DFT results

Q: What does ωB97M(2) with measured sublimation enthalpies and rev-vdW-DF2's formation energy of the solid give for the reaction Co(Me-amd)2(g) + Al(N(CH3)2)3(g) → CoAl(s) + 3 CH3NCH2(g) + 2 CH3CN(g) + C2H4(g) + 2 HCN(g) + 9/2 H2(g) (Me-amd: N,N'-dimethylacetamidinate) (remark: the same calculation in ωB97M-V missed its lab check)?
A: The ΔH_rxn(298 K) is 6.57 eV.

Q: What does DFT-r2SCAN give for amorphous indium gallium oxide (In:Ga = 1:1 in atomic ratio) with interstitial oxygen (at a site where it rests at charge 0 as a peroxide ion, with O bonded to Ga at 1.97 Å, In at 2.23 Å, In at 2.53 Å, and O bonded to Ga at 1.85 Å, In at 2.34 Å) (remark: a learned potential made the glass; not checked against measurements, and a related check on crystals missed; a single hole may be bound too weakly; one site in one model)?
A: The (0/−1) charge transition level below the CBM is 0.76 eV, the (−1/−2) charge transition level below the CBM is 1.41 eV, the acceptor ionization energy (0/−1) is 0.81 eV and the (−1/−2) charge transition level above the VBM is 0.16 eV.

Q: What does transition-state theory on rev-vdW-DF2//r²SCAN+rVV10 give for Mo(CO)6 adsorbed on a full inhibitor layer of butylamine (bound by BuNH2 → C4H10N* + ½ H2; 6.1 per nm²), less one molecule per cell, on clean W(110) (10 Pa gas pressure, 1.48 nm² cell) (remark: not checked against measurements; it binds more strongly between the inhibitors; rates may be too high at low temperature; with estimated vibrations)?
A: The log₁₀ of the equilibrium fractional surface coverage of the undissociated molecule at 250 °C, reactions excluded is -10.0.

Q: What does ωB97X-D3(BJ) give for the gas-phase ligand exchange MoCl5 + Si2H6 → MoHCl4 + SiH3SiH2Cl?
A: The Mo-H distance (new bond, first product) is 1.64 Å, the first-product Mayer bond order for the newly created Mo–H bond is 0.92, the Hirshfeld stockholder charge on the first product's molybdenum atom is 0.61 e, the distance between the newly bonded Si and Cl atoms in the second product is 2.06 Å, the Mayer bond order (MBO) of the newly formed Si–Cl bond in the second product is 1.11 and the q_Hirshfeld(Si) at the reaction site in the second product is 0.25 e.

Q: What does a collision-limit estimate on ωB97M(2)//PBE0-D3(BJ) give for the gas-phase reaction ZnCpCl → ZnCl + Cp (remark: not checked against measurements)?
A: The log10 of the upper limit to the high-pressure-limit rate constant (s⁻¹) at 200 °C is -13.4, the log10 of the upper limit to the high-pressure-limit rate constant (s⁻¹) at 300 °C is -7.7 and the log10 of the upper limit to the high-pressure-limit rate constant (s⁻¹) at 400 °C is -3.7.

Task: estimate the r²SCAN+rVV10 result for the reaction N-H* + Si(nPr)(OMe)3 → N-Si(nPr)(OMe)2* + MeOH (Si(nPr)(OMe)3 = trimethoxy(propyl)silane) on amorphous Si3N4 with 4.3 NH2 and 4.3 NH per nm² (1.16 nm² cell) (remark: one patch of a glass that a learned potential made; the slab has a lower form).
Answer: H–O separation at the saddle point for the bond that forms 1.56 Å, Si–N separation at the saddle point for the bond that forms 1.83 Å, dTS(N–H) of the bond cleaved in the reaction 1.06 Å, dTS(Si–O) of the bond cleaved in the reaction 2.54 Å, lower bound on the saddle-point imaginary frequency 123 cm-1 and ΔE_ZPE of the transition state with respect to the isolated reactants 0.04 eV

Q: What does r²SCAN ΔSCF on r²SCAN+rVV10 geometries give for a surface Si atom (bonded to 3 Si, and to I of the adsorbate; 0.5 Å below the adsorbate-free surface's top heavy atom) beside intact adsorbed SiH2I2 on bare Si(100), with buckled dimers (p(2×2)) (coverage 0.85 per nm²) (remark: its lab check passed, but had no case like this; at best metastable, as a reacted form is lower)?
A: The Si 2p3/2 core-level binding energy (CLBE, from the surface's pre-adsorption vacuum level, aligned to one measured peak) is 104.84 eV, the ΔBE(Si 2p3/2) vs. the substrate peak is 0.60 eV, the Si 2p3/2 core-level shift excluding final-state screening, relative to the same line of the substrate is 0.70 eV and the screening component of the substrate-referenced silicon 2p3/2 binding-energy shift is -0.10 eV.

Task: estimate the DFT (LDA) result for wurtzite GaN with Gd on 8.33% of the cation sites (stress-free, one quasi-random Ga44Gd4N48 cell, uniform polarization reversal through the layered hexagonal structure) (remark: not checked against measurements).
Answer: polarization switching barrier 413.2 meV per formula unit and energy of the switched state referenced to the as-built state, dopants staying on the same sites 0.4 meV per formula unit